First-principles data

formula  space group  case  theory  lowest q = 0 optical phonon frequency ν_opt (minus sign if imaginary) [cm-1]
AlCrO2Cl2  Pmm2  -  HSE06+D3  107.2
SiBiTe3  R-3  -  PET-OMat-S+D3(BJ) (machine-learned potential)  29.98
BaLaPd2P2  P-3m1  at 1.5 GPa  HSE06  70.99
BaScSiF  P4/nmm  (100)-plane biaxial strain: -0.75%  HISS  63.89